DFT results

When an O atom (bonded to C and Si, and to Si of the surface; O-C 1.43 Å, O-Si 1.85 Å, O-surface Si 1.87 Å) of intact adsorbed Si(nPr)(OMe)3 on amorphous SiO₂ after drying, with 1.4 free OH/nm² and exposed, strained Si centers (coverage 0.69 per nm²) is calculated with r2SCAN ΔSCF on r2SCAN+rVV10 geometries (remark: its lab check passed, but had no case like this; one small patch, and a learned potential made the glass; the surface is metastable, as it has a lower form), the O 1s BE (vs. E_vac of the adsorbate-free surface, one-point calibration to experiment) is 539.00 eV, the oxygen 1s core-electron binding energy shift (ΔCEBE) from the same level in the substrate is 0.83 eV, the initial-state component of the O 1s binding energy shift with respect to the substrate line is 1.07 eV and the relaxation contribution to the O 1s chemical shift with respect to the substrate peak is -0.24 eV.
When an O atom (in a molecule with no bond to the surface; bonded to C; accepting an H bond from O) of intact adsorbed acetic acid on Si(100)-(2×1) with every dimer capped by one OH and one H, the OH groups aligned on one side of the row (coverage 0.85 per nm²) is calculated with r2SCAN ΔSCF on r2SCAN+rVV10 geometries (remark: at best metastable, as a reacted form is lower), the O 1s BE (vs. E_vac of the adsorbate-free surface, one-point calibration to experiment) is 536.64 eV.